DFT results

cubic Sr2InRuO6 (Fm-3m, No. 225); DFT-r2SCAN; field gradient Vzz (O): 8.49 ×10²¹ V/m²; field gradient's asymmetry (O): 0.02; quadrupole coupling size (O): 5.26 MHz; highest NQR line (O): 1.58 MHz
monoclinic Pt3P2 (C2/c, No. 15); DFT-r2SCAN; field gradient Vzz (P): -2.80 ×10²¹ V/m²; field gradient's asymmetry (P): 0.60
C15H11BrF3NO2S (P21); r²SCAN+rVV10; field gradient Vzz (N): -13.5 ×10²¹ V/m²; field gradient's asymmetry (N): 0.69; quadrupole coupling size (N): 6.65 MHz; highest NQR line (N): 6.13 MHz; field gradient Vzz (S): 17.1 ×10²¹ V/m²; field gradient's asymmetry (S): 0.58
triclinic Dy2Cu(SO4)2(TeO3)2 (P-1, No. 2); r²SCAN+U; field gradient Vzz (Cu): -18.5 ×10²¹ V/m²; field gradient's asymmetry (Cu): 0.42; quadrupole coupling size (Cu): 98.7 MHz; highest NQR line (Cu): 50.7 MHz; field gradient Vzz (Te): -49.4 ×10²¹ V/m²; field gradient's asymmetry (Te): 0.19
La5Rh2Au5 (C2/m); DFT-r2SCAN; field gradient Vzz (Rh): -12.8 ×10²¹ V/m²; field gradient's asymmetry (Rh): 0.72
cubic Sc4CoAl (F-43m, No. 216); DFT-r2SCAN; field gradient Vzz (Co): 5.95 ×10²¹ V/m²; field gradient's asymmetry (Co): 0.00; quadrupole coupling size (Co): 60.4 MHz; highest NQR line (Co): 12.9 MHz; field gradient Vzz (Al): 1.02 ×10²¹ V/m²; field gradient's asymmetry (Al): 0.00
hexagonal PuAu2Zn3 (P6/mmm, No. 191); DFT-r2SCAN; field gradient Vzz (Zn): -4.48 ×10²¹ V/m²; field gradient's asymmetry (Zn): 0.93; quadrupole coupling size (Zn): 13.2 MHz; highest NQR line (Zn): 3.53 MHz
La6NiRhIn2 (P-1); DFT-r2SCAN; field gradient Vzz (In): -3.06 ×10²¹ V/m²; field gradient's asymmetry (In): 0.38; quadrupole coupling size (In): 57.1 MHz; highest NQR line (In): 9.40 MHz
cubic Co5MnSe8 (F-43m, No. 216); DFT-r2SCAN; field gradient Vzz (Mn): 0.00 ×10²¹ V/m²
tetragonal Pd2PtBi (P4/mmm, No. 123); DFT-r2SCAN; field gradient Vzz (Pd): -8.74 ×10²¹ V/m²; field gradient's asymmetry (Pd): 0.30; quadrupole coupling size (Pd): 139 MHz; highest NQR line (Pd): 41.1 MHz; field gradient Vzz (Bi): 3.02 ×10²¹ V/m²; field gradient's asymmetry (Bi): 0.00
triclinic C3H11MnNO8P2 (P-1, No. 2); r²SCAN+U+rVV10; field gradient Vzz (N): 2.40 ×10²¹ V/m²; field gradient's asymmetry (N): 0.27; quadrupole coupling size (N): 1.18 MHz; highest NQR line (N): 0.968 MHz; field gradient Vzz (Mn): -2.68 ×10²¹ V/m²; field gradient's asymmetry (Mn): 0.92
PtSnP (P21/c); DFT-r2SCAN; field gradient Vzz (Sn): -7.97 ×10²¹ V/m²; field gradient's asymmetry (Sn): 0.39; field gradient Vzz (P): 6.22 ×10²¹ V/m²; field gradient's asymmetry (P): 0.13
hexagonal LuPbH (P-6m2, No. 187); DFT-r2SCAN; field gradient Vzz (H): -0.72 ×10²¹ V/m²; field gradient's asymmetry (H): 0.00; quadrupole coupling size (H): 0.050 MHz; highest NQR line (H): 0.037 MHz
orthorhombic RbPbClF2 (Cmcm, No. 63); DFT-r2SCAN; field gradient Vzz (Cl): 0.049 ×10²¹ V/m²; field gradient's asymmetry (Cl): 0.69; quadrupole coupling size (Cl): 0.097 MHz; highest NQR line (Cl): 0.052 MHz; field gradient Vzz (F): 5.41 ×10²¹ V/m²; field gradient's asymmetry (F): 0.62
orthorhombic Ru2BrCl5 (Pmmn, No. 59); r²SCAN+rVV10; field gradient Vzz (Ru): 10.2 ×10²¹ V/m²; field gradient's asymmetry (Ru): 0.05; quadrupole coupling size (Ru): 113 MHz; highest NQR line (Ru): 33.9 MHz; field gradient Vzz (Br): -38.6 ×10²¹ V/m²; field gradient's asymmetry (Br): 0.32
La2Mn2Ge2N (C2/m); DFT-r2SCAN; field gradient Vzz (N): -0.66 ×10²¹ V/m²; field gradient's asymmetry (N): 0.29; quadrupole coupling size (N): 0.324 MHz; highest NQR line (N): 0.267 MHz
orthorhombic Sc3HfRh2 (Pmc21, No. 26); DFT-r2SCAN; field gradient Vzz (Hf): -6.21 ×10²¹ V/m²; field gradient's asymmetry (Hf): 0.41; quadrupole coupling size (Hf): 506 MHz; highest NQR line (Hf): 107 MHz
Mn4Co3Ni (I4/mmm); DFT-r2SCAN; field gradient Vzz (Mn): 0.03 ×10²¹ V/m²; field gradient Vzz (Ni): 0.42 ×10²¹ V/m²; field gradient's asymmetry (Ni): 0.00; quadrupole coupling size (Ni): 1.65 MHz; highest NQR line (Ni): 0.825 MHz
tetragonal LiPuOSe (P4/nmm, No. 129); DFT-r2SCAN; field gradient Vzz (Li): -0.041 ×10²¹ V/m²; field gradient's asymmetry (Li): 0.22; quadrupole coupling size (Li): 0.040 MHz; highest NQR line (Li): 0.020 MHz; field gradient Vzz (O): -0.88 ×10²¹ V/m²; field gradient's asymmetry (O): 0.76
orthorhombic TaCo4B2 (Cmmm, No. 65); DFT-r2SCAN; field gradient Vzz (Ta): -14.7 ×10²¹ V/m²; field gradient's asymmetry (Ta): 0.04; quadrupole coupling size (Ta): 1127 MHz; highest NQR line (Ta): 241 MHz; field gradient Vzz (B): -0.33 ×10²¹ V/m²; field gradient's asymmetry (B): 0.26
orthorhombic TiMo15 (Cmmm, No. 65); DFT-r2SCAN; field gradient Vzz (Ti): -0.34 ×10²¹ V/m²; field gradient's asymmetry (Ti): 0.20; quadrupole coupling size (Ti): 2.00 MHz; highest NQR line (Ti): 0.427 MHz
tetragonal Ti5AgZn4 (P4/mmm, No. 123); DFT-r2SCAN; field gradient Vzz (Ag): -6.10 ×10²¹ V/m²; field gradient's asymmetry (Ag): 0.00
tetragonal BaScMg2 (P4/mmm, No. 123); DFT-r2SCAN; field gradient Vzz (Ba): -14.7 ×10²¹ V/m²; field gradient's asymmetry (Ba): 0.00; quadrupole coupling size (Ba): 83.9 MHz; highest NQR line (Ba): 42.0 MHz; field gradient Vzz (Sc): 2.63 ×10²¹ V/m²; field gradient's asymmetry (Sc): 0.00
monoclinic BaSrSiSe4 (P21/m, No. 11); r²SCAN+rVV10; field gradient Vzz (Ba): -7.11 ×10²¹ V/m²; field gradient's asymmetry (Ba): 0.21; quadrupole coupling size (Ba): 40.6 MHz; highest NQR line (Ba): 20.4 MHz; field gradient Vzz (Sr): 2.41 ×10²¹ V/m²; field gradient's asymmetry (Sr): 0.72
orthorhombic LaCu2Al3 (Cmcm, No. 63); DFT-r2SCAN; field gradient Vzz (La): -7.12 ×10²¹ V/m²; field gradient's asymmetry (La): 0.12; quadrupole coupling size (La): 35.4 MHz; highest NQR line (La): 7.58 MHz; field gradient Vzz (Cu): -1.68 ×10²¹ V/m²; field gradient's asymmetry (Cu): 0.41
KLi2CeBr6 (R3); r²SCAN+U; field gradient Vzz (K): 0.85 ×10²¹ V/m²; field gradient's asymmetry (K): 0.00; quadrupole coupling size (K): 1.24 MHz; highest NQR line (K): 0.622 MHz
trigonal BSeF (P3m1, No. 156); r²SCAN+rVV10; field gradient Vzz (B): -0.61 ×10²¹ V/m²; field gradient's asymmetry (B): 0.00; quadrupole coupling size (B): 0.600 MHz; highest NQR line (B): 0.300 MHz; field gradient Vzz (Se): -26.1 ×10²¹ V/m²; field gradient's asymmetry (Se): 0.00
monoclinic CsH3PO3F (P21/c, No. 14); r²SCAN+rVV10; field gradient Vzz (F): 14.6 ×10²¹ V/m²; field gradient's asymmetry (F): 0.03
K2Mn(OH)6 (R-3); r²SCAN+U; field gradient Vzz (K): -0.57 ×10²¹ V/m²; field gradient's asymmetry (K): 0.00; quadrupole coupling size (K): 0.831 MHz; highest NQR line (K): 0.415 MHz; field gradient Vzz (Mn): -0.64 ×10²¹ V/m²; field gradient's asymmetry (Mn): 0.00
tetragonal YZr2Si2 (P4/mbm, No. 127); DFT-r2SCAN; field gradient Vzz (Y): 6.59 ×10²¹ V/m²; field gradient's asymmetry (Y): 0.00; field gradient Vzz (Zr): 7.00 ×10²¹ V/m²; field gradient's asymmetry (Zr): 0.22; quadrupole coupling size (Zr): 29.8 MHz; highest NQR line (Zr): 8.86 MHz
monoclinic Au6Zn2Al (C2/m, No. 12); DFT-r2SCAN; field gradient Vzz (Zn): 2.25 ×10²¹ V/m²; field gradient's asymmetry (Zn): 0.90; quadrupole coupling size (Zn): 6.63 MHz; highest NQR line (Zn): 1.78 MHz; field gradient Vzz (Al): -1.25 ×10²¹ V/m²; field gradient's asymmetry (Al): 0.45
La2Pd4SnSb3 (P-4m2); DFT-r2SCAN; field gradient Vzz (La): 2.88 ×10²¹ V/m²; field gradient's asymmetry (La): 0.81; quadrupole coupling size (La): 14.3 MHz; highest NQR line (La): 2.86 MHz; field gradient Vzz (Sn): -17.7 ×10²¹ V/m²; field gradient's asymmetry (Sn): 0.00